SrPd$_{2}$SnBi [P4/nmm, tetragonal] by r2SCAN => real permittivity ε′ at 633 nm -8.7, ε″(633 nm) 8.6
C$_{11}$H$_{11}$BrN$_{2}$O$_{2}$S [P$\bar{1}$, triclinic] by r2SCAN+rVV10 => carbon 2p occupation number per atom 2.6, occupied C 2p band centre relative to the VBM -5.88 eV, hydrogen 1s occupation number per atom 0.6, occupied H 1s band centre relative to the VBM -6.52 eV, oxygen 2p occupation number per atom 4.1, occupied O 2p band centre relative to the VBM -5.50 eV
Ta$_{4}$Nb$_{2}$Sn$_{3}$C$_{3}$ [C2/c, monoclinic] by r2SCAN => Ta 5d partial density of states at the Fermi level per eV per Ta atom 0.51, Nb 4d partial density of states at the Fermi level per eV per Nb atom 0.59, Sn 5s partial density of states at the Fermi level per eV per Sn atom 0.041, Sn 5p partial density of states at the Fermi level per eV per Sn atom 0.19, C 2p partial density of states at the Fermi level per eV per C atom 0.090
Pd$_{6}$GaSn$_{2}$ [P$\bar{6}$2m, hexagonal] by r2SCAN => minimum Pd–Ga interatomic distance 2.50 angstrom, minimum Pd–Sn interatomic distance 2.66 angstrom
Sr$_{2}$AlSn$_{2}$ [Ibam, orthorhombic] by r2SCAN => λ$_{dip}$ (reflectance) 400 nm, reflectance R(λ$_{dip}$) 43 %
NaAgNpBr$_{6}$ [P$\bar{3}$1c, trigonal] by r2SCAN+U => silver 4d occupation number per atom 9.9, occupied Ag 4d band centre relative to the VBM -1.77 eV, neptunium 6d occupation number per atom 2.2, neptunium 5f occupation number per atom 3.8, occupied Np 5f band centre relative to the VBM -1.29 eV, bromine 4p occupation number per atom 5.4
BaGeRuO$_{6}$ [P312, trigonal] by r2SCAN => electron eff. mass (ab plane) 5.1 mₑ, conduction-band effective mass along c 4.4 mₑ
Pb$_{2}$YbSbO$_{6}$ [C2/m, monoclinic] by r2SCAN => ΔE$_{f}$ -1.95 eV/atom
Co$_{2}$PdTa$_{4}$Se$_{12}$ [C2/m, monoclinic] by r2SCAN+rVV10 => electric field gradient (EFG) V$_{zz}$ at cobalt nuclei -6.25 ×10²¹ V/m², asymmetry parameter of the electric field gradient at Co 0.33, magnitude of C$_{Q}$(Co) 63.5 MHz, highest Co NQR frequency 13.4 MHz
Rb2Ni3Te4 [Fmmm] by r2SCAN+rVV10 => electron effective mass m* 0.72 mₑ
CsB$_{3}$O$_{3}$F$_{2}$(OH)$_{2}$ [P2$_{1}$/c, monoclinic] by r2SCAN shifted to the HSE06 gap => index of refraction at 589 nm for light polarized 10° from the c-axis 1.45, refractive index at 589 nm for light polarized along b 1.48, n(589 nm) nearly ⊥ bc 1.49
Y$_{3}$Pt$_{4}$Ge$_{2}$ [C2/m, monoclinic] by r2SCAN => absorption cross section per particle volume (C$_{abs}$/V) for a small sphere immersed in water, 400 to 700 nm 20 μm²/μm³, absorption cross section per particle volume (C$_{abs}$/V) for a small sphere immersed in water, 700 to 1350 nm 5.6 μm²/μm³
Ho$_{2}$NiGe$_{6}$ [Amm2, orthorhombic] by r2SCAN => minimum Ni–Ge interatomic distance 2.28 angstrom, closest Ge–Ge contact distance 2.47 angstrom, minimum Ho–Ge interatomic distance 2.96 angstrom
C$_{8}$H$_{13}$NO$_{3}$ [P$\bar{1}$, triclinic] by r2SCAN+rVV10 => energy above the ground-state hull 205 meV/atom, atomisation energy per atom 4.51 eV/atom, mass density 1.41 g cm⁻³
Sr$_{3}$Y$_{3}$ScTe$_{8}$ [R$\bar{3}$m, rhombohedral] by r2SCAN+rVV10 => plasma energy ħω_p 2.79 eV, root mean square (RMS) electron velocity on the Fermi surface 5.47 ×10⁵ m/s, product of resistivity and mean free path 35.9 ×10⁻¹⁶ Ω m², lowest free-carrier plasma energy 2.47 eV, largest principal value of ω$_{p}$ 2.93 eV, resistivity scaling figure of merit ρλ for the best axis 33.6 ×10⁻¹⁶ Ω m²
CrSnSbO$_{6}$ [P4$_{2}$nm, tetragonal], 121Sb nuclear gamma resonance (NGR) spectrum by r2SCAN => Sb IS vs. InSb 8.14 mm/s, Mössbauer quadrupole coupling of antimony 2.06 mm/s, electric field gradient (EFG) V$_{zz}$ at antimony nuclei -4.69 ×10²¹ V/m², asymmetry parameter of the electric field gradient at Sb 0.59
Y$_{6}$TeSe$_{5}$ [C2/m, monoclinic] by r2SCAN+rVV10 => C$_{46}$ 34.5 GPa
CaYAu$_{2}$In$_{4}$ [Amm2, orthorhombic] by r2SCAN (remark: metallic, and in good metals electrons carry most of the heat) => K/G 1.92, compressional wave velocity 3.81 km s⁻¹, S-wave velocity V$_{S}$ 2.11 km s⁻¹, average speed of sound 2.35 km s⁻¹, Debye temperature θ$_{D}$ 246 K, κ$_{min}$ 0.55 W/m·K
RbGdMnTe3 [Cmcm] by r2SCAN+rVV10 => occupied Mn 3d band centre relative to the VBM -2.85 eV, tellurium 5s occupation number per atom 1.8, occupied Te 5s band centre relative to the VBM -10.20 eV, tellurium 5p occupation number per atom 4.8, occupied Te 5p band centre relative to the VBM -1.72 eV
PbTe$_{3}$ [I4/mmm, tetragonal] by r2SCAN+rVV10 => g(E$_{F}$) 0.40 per eV per atom
Cs$_{2}$Na$_{3}$Cl$_{5}$ [Immm, orthorhombic] by r2SCAN+rVV10 => electron effective mass m* 0.59 mₑ
YNi3ZnB [P6/mmm] by r2SCAN (remark: metallic, and in good metals electrons carry most of the heat) => K/G 2.11, compressional wave velocity 5.81 km s⁻¹, S-wave velocity V$_{S}$ 3.13 km s⁻¹, average speed of sound 3.50 km s⁻¹, Debye temperature θ$_{D}$ 446 K, κ$_{min}$ 1.2 W/m·K
HfZrNb$_{4}$ [F$\bar{4}$3m, cubic] by r2SCAN => avg. Bader charge (Hf) 1.03 e, avg. Bader charge (Zr) 1.15 e, avg. Bader charge (Nb) -0.55 e
Hf$_{2}$Cu$_{2}$Ga$_{3}$ [Cmcm, orthorhombic] by r2SCAN => Fermi-level DOS including spin-orbit effects 0.23 per eV per atom
Ba(NO$_{2}$)$_{2}$·H$_{2}$O [P6$_{5}$, hexagonal] by r2SCAN => avg. Bader charge (Ba) 1.71 e, avg. Bader charge (N) 0.48 e, avg. Bader charge (H) 0.62 e, avg. Bader charge (O) -0.78 e
Cu2BiYO2Se2 [P4mm, No. 99] by r2SCAN with spin–orbit coupling => spin splitting of the valence band 0.00 meV, spin splitting Δ$_{CB}$ 42 meV, conduction-band spin-splitting coefficient α 0.90 eV Å
ScZr$_{2}$Pd [I4/mmm, tetragonal] by r2SCAN => avg. Bader vol. (Sc) 12.2 Å³, avg. Bader vol. (Zr) 22.5 Å³, avg. Bader vol. (Pd) 25.3 Å³
Gd2Ru2O7 [Fd-3m] by r2SCAN => K$_{0}$ 206 GPa
MgCo$_{6}$As$_{2}$P$_{2}$ [Amm2, orthorhombic] by r2SCAN => computed electronic band gap 0.00 eV
Sr$_{8}$Zn$_{2}$Ga [C2/m, monoclinic] by r2SCAN => minimum Sr–Zn interatomic distance 3.22 angstrom, minimum Sr–Ga interatomic distance 3.38 angstrom
Mg$_{2}$Ga$_{2}$Se$_{3}$S$_{2}$ [P$\bar{3}$m1, trigonal] by r2SCAN+rVV10 => rigidity modulus 24.3 GPa, Young's modulus 61.0 GPa, Poisson ratio 0.26, mass density 4.10 g cm⁻³, bulk modulus B 38.8 GPa, A$_{U}$ 1.2
Rb$_{2}$LiNp$_{3}$S$_{8}$ [P1, triclinic] by r2SCAN+rVV10 => effective density of states for holes at room temperature 1.8e+20 per cm³, energy separation to the next valence band of the same spin 0.02 eV, energy separation between the spin-up and spin-down valence-band maxima 0.73 eV